DFT results

Ba4AlSbO8 [Cmmm], at 600 K | r2SCAN | cubic forces at classical thermal displacements percent of harmonic: 22 | four phonon percent of heat carrying phonons scattering: 13 | tunnelling percent of conductivity: 20